Simulation summary

a parallel bilayer of MoSi2N4 sliding from AbBcBbA BcCaCcB to AbBcBbA CaAbAaC stacking (out-of-plane pressure of 2 GPa, stacking labeled bottom to top, anions in uppercase) was studied in optB86b-vdW (remark: not checked against measurements; this method probably binds layers somewhat too strongly), where its energy barrier for interlayer sliding equals 18.64 meV per unit cell and its area-normalized sliding barrier equals 2.554 meV Å⁻².
parallel bilayer MoS2 on the sliding pathway with initial state AbA BcB and final state AbA CaC (out-of-plane pressure of 0.5 GPa, stacking labeled bottom to top, anions in uppercase) was studied in optB86b-vdW (remark: not checked against measurements; this method probably binds layers somewhat too strongly), where its energy barrier for interlayer sliding equals 18.50 meV per unit cell and its area-normalized sliding barrier equals 2.138 meV Å⁻².